Pt₁₁Zr₉ (I4/m, #87) | DFT-r2SCAN (remark: elastically unstable) | elastic constant C11: 190 GPa | elastic constant C12: 177 GPa | elastic constant C13: 147 GPa | elastic constant C33: 246 GPa | elastic constant C44: 28.3 GPa | elastic constant C66: -5.1 GPa
Heusler SnNi₂Sc (Fm3̄m, #225) | DFT-r2SCAN | elastic constant C11: 192 GPa | elastic constant C12: 117 GPa | elastic constant C44: 79.6 GPa